amorphous InGaZnO4, O atom (neighbours In at 2.06 Å (which has 4 O), Zn at 2.16 Å (5 O), In at 2.21 Å (6 O), In at 2.24 Å (6 O)), defect-free, quenched sample 8, 1 eV broadening, energy scale calibrated to ZnO's measured peak by LAK with a full core hole on r2SCAN geometries (remark: not checked against measurements; a learned potential made the glass) => O K-edge absorption cross section at the 1st of 2 peaks 0.88 Mb, O K-edge absorption cross section at the 2nd of 2 peaks 0.79 Mb
densified amorphous SiO2 network, one He atom by rev-vdW-DF2 on r2SCAN+rVV10 geometries (remark: not checked against measurements; the glass is a bond-switching model) => median permeation barrier over 5 cells (highest point on the lowest-barrier path through the glass, relative to the free gas) 0.53 eV, median Ea for diffusion (highest transition state on the easiest route through the glass vs. the most stable site, n = 5 cells) 0.57 eV